Calculated properties

We ran G0W0@ωB97X-D3(BJ)//ωB97X-D3(BJ) on gaseous SbOF (name: fluorooxoantimony) (remark: not checked against measurements) and found that its ionisation energy of occupied level 2, counted from the highest, degenerate levels grouped is 11.6 eV, its ionisation energy of occupied level 3, counted from the highest, degenerate levels grouped is 14.8 eV, its ionisation energy of occupied level 4, counted from the highest, degenerate levels grouped is 14.9 eV, its ionisation energy of occupied level 5, counted from the highest, degenerate levels grouped is 18.3 eV, its ionisation energy of occupied level 6, counted from the highest, degenerate levels grouped is 28.3 eV and its ionisation energy of occupied level 7, counted from the highest, degenerate levels grouped is 35.9 eV. We ran r²SCAN on Au at the [1-10] Σ11 (332) symmetric tilt grain boundary in bcc Mo (substituted for Mo where the boundary is most open, one solute atom per 0.93 nm² of grain boundary) (remark: this method missed its lab check) and found that its segregation energy relative to a substitutional site in bulk Mo (negative = favorable segregation) is -0.97 eV. We ran HSE06 on r²SCAN geometries on an O atom (neighbours Ga at 1.91 Å (which has 4 O), Zn at 1.96 Å (4 O), Zn at 1.98 Å (3 O), Zn at 1.98 Å (3 O); 2.64 Å from the defect) at an O vacancy holding one H (charge +1; as H on metal; the missing O was bonded to 5 Zn; nearest metals Zn at 2.1 Å, Zn at 2.1 Å, Zn at 2.4 Å, Zn at 2.4 Å and Zn at 2.8 Å) in amorphous Ga-Zn oxide (Ga:Zn = 1:5) (remark: such values missed their lab check; a learned potential made the glass; the sign means little, as η is near 1) and found that its ¹⁷O quadrupolar coupling constant C_Q is -2.64 MHz and its electric-field-gradient (EFG) asymmetry η is 0.90. We ran RPBE at r²SCAN's lattice on a Mg–H defect pair (Mg_Ti–H_i) in rutile O2Ti [P4_2/mnm] (charge -1, C1 symmetry, local vibrational mode: the highest of 2, mainly a stretch of O-H) (remark: the perfect host has unstable modes in r2SCAN) and found that its mode frequency (harmonic) is 3465 cm^-1. We ran rev-vdW-DF2 on the reaction Co(tmeda)Cl2* → Co(CH3N(CH2)CH2CH2N(CH3)CH3)Cl2* + H* on Co/Si-terminated CoSi(100) precovered with 10.2 H per nm² (1.56 nm² cell, tmeda: tetramethylethylenediamine) and found that its breaking C-H bond distance at the TS is 1.59 angstrom, its magnitude of the TS imaginary frequency with the slab atoms held fixed is 757 cm^-1, its total net Bader charge of the adsorbed species in the TS geometry is -0.39 e and its ZPE correction to the forward barrier is -0.16 eV. We ran ωB97M-V/SMD//B3LYP-D4 on water-induced Ge–N bond breaking at an oxidized germanium nitride surface under aqueous conditions (cluster model: GeF3-NH2) (model with 3 extra explicit waters, reacting associatively in pure water) (remark: this method missed its lab check) and found that its activation free energy at 25 °C (largest rise from the reactants or any earlier minimum) is 79.6 kJ mol⁻¹ and its log10 of the pseudo-first-order Eyring rate constant per bond in s⁻¹ at 25 °C in pure water is -1.2. When a surface Al atom (bonded to 5 O; 2.4 Å below the adsorbate-free surface's top heavy atom) beside intact adsorbed ZnEt2 on bare a-Al2O3 surface (surface coverage 0.90 nm⁻²) is calculated with HSE06 ΔSCF on r²SCAN+rVV10 geometries (remark: its lab check passed, but had no case like this; one small patch, and a learned potential made the glass; its calibration, in a metal, may not carry over; at best metastable, as a reacted form is lower; a bond of the surface opens), the Al 2p3/2 core ionization energy (relative to the vacuum level of the surface with no adsorbate, calibrated using one experimental peak) is 80.49 eV. When Ta at an Ti site in a-Ti35Al15N50 (site-averaged) is calculated with PBEsol on r²SCAN geometries (remark: not checked against measurements; a learned potential made the glass; other atoms move most in some hops; some hops don't start from their lowest state; sites were chosen for an easy hop of the host's atom), the jump barrier into an adjacent titanium vacancy is 0.65 eV and the vacancy-hop activation energy relative to Ti self-diffusion (migration barrier difference minus binding energy) is 0.00 eV. We ran PBEsol on r²SCAN geometries on indium impurity atoms dissolved in CMo [P-6m2] (element-rich limits at μi = μi(pure element) or where a vacancy formation energy reaches zero, other compounds neglected) (remark: the same calculation in r2SCAN missed its lab check; this route is in doubt) and found that its equilibrium Ea for Mo-vacancy-assisted diffusion from the ground-state site, Mo-rich is 9.19 eV, its equilibrium Ea for C-vacancy-assisted diffusion from the ground-state site, Mo-rich is 7.29 eV, its equilibrium Ea for Mo-vacancy-assisted diffusion from the ground-state site, C-rich is 8.74 eV and its equilibrium Ea for C-vacancy-assisted diffusion from the ground-state site, C-rich is 8.64 eV. We ran HSE06 on r²SCAN geometries on an In atom (bonded to 5 O and 1 H; to 6 O without the defect; 1.92 Å from the defect) at interstitial H (charge -1; as H on metal; nearest metals In at 1.9 Å, In at 1.9 Å, In at 2.8 Å, Ga at 3.0 Å and Ga at 3.1 Å) in amorphous In-Ga-Zn oxide (In:Ga:Zn = 2:3:1) (remark: such values missed their lab check, which had only other elements; a learned potential made the glass; usually not the lowest form at this charge; includes a lasting rearrangement of the glass) and found that its ¹¹⁵In nuclear quadrupole coupling constant (C_Q) is 264 MHz. We ran PBE0-D3(BJ)//ωB97X-D3(BJ) on the reaction of IrCl3 with SiH2Cl2 to form Ir(SiHCl2)Cl2 and HCl in the gas phase (remark: not checked against measurements; strong spin-orbit coupling is left out) and found that its ΔH_rxn at 298 K is -94.9 kJ mol⁻¹. When a S–O defect pair (S_O–O_i) in alpha-quartz O2Si [P3_221] (charge +1, spin 1/2, about C1 symmetry, nucleus: S with 1 O at 1.57 Å and 1 Si at 2.17 Å, part of the defect and with the most spin) is calculated with PBEsol on HSE06 geometries, the net spin within the atom's Voronoi cell is 0.624 electrons. We ran r²SCAN on the substitutional-interstitial Ta-N pair (Ta on the Ru site) in Ru [P6_3/mmc] (supercell of 96 sites, pair distance 4.29 Å, 1 shared host neighbour, N with 6 neighbouring Ru) (remark: not checked against measurements; may not be converged with the k-mesh) and found that its pair binding energy (positive when binding is favorable) is -0.017 eV. We ran B2GP-PLYP-D3(BJ)//ωB97X-D3(BJ) on the gas-phase ion-pair formation e⁻ + CrO2(OH)(OtBu) → CrO(OH)(OtBu)⁺ + O⁻ + e⁻ (remark: not checked against measurements; the double hybrid and the other functionals disagree; spin-contaminated) and found that its thermochemical onset at 0 K is 13.92 eV. We ran HSE on P in an interstitial position in ordered GeSe0.25S0.75 [P-1] (ordered phase of the alloy) (remark: a lower state may be missing; this method missed its lab check) and found that its (+1/-1) level relative to the valence band maximum is 0.26 eV and its (+1/-1) level's depth below the conduction band minimum is 1.37 eV. We ran r²SCAN+rVV10 on rock salt-type AlN:Y (16.7% of cations) (stress-free, Al40Y8N48 SQS supercell, one configuration) (remark: this method missed its lab check) and found that its energy referenced to the wurtzite polymorph is 421.3 meV per formula unit. When Al on Hf's site next to interstitial H in HfO2 [Pca21] (charge +1, spin 1/2, about C1 symmetry, nucleus: Al with 5 O at 1.85 to 1.97 Å and 1 H at 2.12 Å, part of the defect, 2.47 Å from the atom with the most spin) is calculated with DD-PBE0 on HSE06 geometries (remark: a lower, rearranged state exists; the electron may be partly the host's own), the ²⁷Al quadrupolar coupling constant is 5.48 MHz and the net spin within the atom's Voronoi cell is 0.000 electrons. We ran PBEsol on HSE06 geometries on a N–Sr defect pair (N_O–Sr_Hf) in ordered Hf0.5Zr0.5O2 [Pc] (polar orthorhombic phase, Hf and Zr in alternate (001) planes, charge 0, spin 1/2, on the O site with 2 Hf and 1 Zr at a mean 2.11 Å, about C1 symmetry, nucleus: Hf with 7 O at 1.99 to 2.64 Å and 1 N at 2.17 Å, 2.17 Å from the atom with the most spin) (remark: the isotropic part lacks core polarization) and found that its isotropic hyperfine coupling constant of ¹⁷⁷Hf is -13.5 MHz and its ¹⁷⁷Hf dipolar HFC A_dip (A∥ = A_iso + 2A_dip) is 0.91 MHz. When a Pt dopant on a Mg site in rock-salt MgO (total magnetic moment 2 μB for q = 0 and 1 μB for q = -1) is calculated with DD-r²SCAN (remark: such values missed their lab check), the vertical emission energy for recombination of a conduction band electron with the defect in charge state 0 is 1.00 eV, the optical ionization energy (vertical) for electron detrapping from charge -1 is 4.16 eV, the vertical transition energy for radiative hole capture, initial charge state -1 is 4.47 eV and the optical ionization energy (vertical) for hole detrapping from charge 0 is 7.63 eV. When an O atom (bonded to 3 Ga; 3.78 Å from the defect) at an O vacancy (charge +2; the missing O was bonded to 3 Ga; nearest metals Ga at 2.3 Å, Ga at 2.3 Å, Ga at 2.9 Å, Ga at 3.0 Å and Zn at 3.3 Å) in amorphous Ga-Zn oxide (Ga:Zn = 5:1) is calculated with LAK on r²SCAN geometries (remark: such values missed their lab check; a learned potential made the glass; includes a lasting rearrangement of the glass), the ¹⁷O quadrupolar coupling constant C_Q is 5.08 MHz. When the Si(NH2)2(OH)-NHSiH3 + H2O reaction in aqueous solution (Si–N cleavage, silicon nitride cluster model) (no further explicit waters, etchant at 1 mol/L, associative path) is calculated with LC-ωPBE-D3(BJ)/SMD//B3LYP-D4 (remark: this method missed its lab check), the Gibbs free energy of association of the separated reactants into the reactant complex at 25 °C is 6.3 kJ mol⁻¹, the relative Gibbs energy of TS1 (Si-O bond forming and H transfer, 25 °C, separated reactants taken as zero) is 94.0 kJ mol⁻¹, the free energy ΔG of the reaction intermediate referenced to infinitely separated reactants (adduct, 25 °C) is -8.4 kJ mol⁻¹, the relative Gibbs energy of TS2 (Si-N cleavage and H transfer, 25 °C, separated reactants = 0) is 88.8 kJ mol⁻¹ and the Gibbs free energy of the product complex relative to the separated reactants at 25 °C is -18.9 kJ mol⁻¹. When a Zn–O defect pair (Zn_Si–O_i) in diamond cubic Si (total magnetic moment 1 μB for q = -1 and 0 μB for q = -2) is calculated with HISS (remark: the pair isn't bound at some charges; such values missed their lab check), the optical ionization energy (vertical) for electron detrapping from charge -2 is 0.61 eV and the vertical transition energy for radiative hole capture, initial charge state -2 is 0.81 eV. When I substituting for one Si atom at a depth of 4.6 Å in Si/Ti-terminated C54-TiSi2(131) (lattice constants ordered a < b < c) is calculated with rev-vdW-DF2 (remark: this method missed its lab check on pure metals), the reaction energy for substituting I for Si, consuming HI(g) and yielding ½ H2(g) and Si(s) is 2.02 eV. When a Pt dopant on a Ga site in zinc-blende AsGa [F-43m] (charge 0, spin 3/2, about Td symmetry, nucleus: Ga with 4 As at 2.45 to 2.46 Å, 8.01 Å from the atom with the most spin, mean of 12 alike) is calculated with HSE (remark: the ground state is unsure), the net spin within the atom's Voronoi cell is 0.007 electrons, the atomic s spin population ρs (PAW sphere) is 0.001 electrons, the p-projected spin magnetization within the atom's PAW sphere is 0.004 electrons and the atomic d spin population ρd (PAW sphere) is 0.001 electrons. We ran r²SCAN+rVV10 on a (0001) slab in vacuum with 7 cation layers cleaved from bulk wurtzite AlN (space group P6_3mc) (p(2×2), +P face capped with 3 OH⁻ and −P face with 3 H⁺, 1 Sc on Al sites per 33 Å², dopants in the top cation layer of the −P face) (remark: this method missed its lab check) and found that its dopant segregation energy referenced to the mid-film site, negative when segregation is favored is 0.132 eV per Sc. We ran r²SCAN with semicore states on an O atom (bonded to 3 In at 2.00 to 2.13 Å) in amorphous In-Ga-O with In:Ga = 2:1 (pristine structure from quench run 7) (remark: such values missed their lab check; a learned potential made the glass) and found that its ¹⁷O quadrupolar coupling constant C_Q is 4.73 MHz. We ran optB88-vdW//rev-vdW-DF2 on the reaction Ni(tmeda)(CH3)Cl* → Ni(tmeda)Cl* + CH3* on Al-terminated NiAl(100) (tmeda: tetramethylethylenediamine) (remark: this method puts whole depositions too far uphill; a bond is so stretched that an adsorbate may be little more than its pieces) and found that its ΔEr (each adsorbed species calculated separately) is -1.34 eV. When an ordered monolayer of the amine C6H7N (R-NH2 → RNH2*, R = phenyl) on adsorbate-free Al(111) surface (coverage 4.84 molecules nm⁻², 2 per surface cell) is calculated with rev-vdW-DF2 (remark: not checked against measurements; a thicker slab binds a little more weakly; not every molecule is bonded to the surface), the energy change per molecule on reaction of the gas with the uncoated surface (negative if energy is released) is -0.80 eV and the monolayer formation energy per unit area from the uncoated surface and the gas (negative if favourable) is -3.9 eV/nm². We ran PBE0-D3(BJ)//ωB97X-D3(BJ) on the gas-phase oxidative addition NbHCp2 + H2 → NbH3Cp2 (remark: the same calculation in ωB97M-V missed its lab check on transition metals' reaction enthalpies) and found that its ΔH_rxn at 298 K is -89.8 kJ mol⁻¹. We ran r²SCAN on r²SCAN+rVV10 geometries on one Ar atom in amorphous phase of Y2O3 (single-cell bottleneck, center-to-nearest-atom distance 1.69 Å in the pristine glass, closest approach 2.68 Å between Ar and O) (remark: not checked against measurements; a learned potential made the glass; bonds of the glass change; what the saddle joins is unconfirmed; a lower path may be missing; the top is approximate, as no saddle converged) and found that its overall permeation barrier along the optimal minimum-energy path (MEP) through the glass, referenced to the isolated gas species is 4.15 eV and its activation energy for diffusion, from the most stable site to the top of the easiest path through the glass is 3.29 eV. We ran r²SCAN with a full core hole on an O atom (neighbours Ga at 1.86 Å (which has 5 O), Zn at 1.89 Å (5 O), Zn at 1.90 Å (4 O); 3.94 Å from the defect) at an O vacancy (charge +2; the missing O was bonded to 3 In and 1 Zn; nearest metals Zn at 2.0 Å, In at 2.2 Å, In at 2.6 Å, Zn at 2.8 Å and In at 3.2 Å) in amorphous phase of In-Ga-Zn-O with 2:1:2 cation stoichiometry (broadening of 1 eV, energy axis shifted so the ZnO peak matches experiment) (remark: such values missed their lab check; a learned potential made the glass) and found that its E_peak (O K-edge XAS, peak 5 of 6) is 543.3 eV and its E_peak (O K-edge XAS, peak 6 of 6) is 546.8 eV. When La on Mo's site in MoN [Pnma] is calculated with r²SCAN (remark: not checked against measurements; the perfect host can distort, which makes this less sure), the defect formation energy of dissolved La, chemical potentials fixed by bulk La and bulk Mo is 1.93 eV.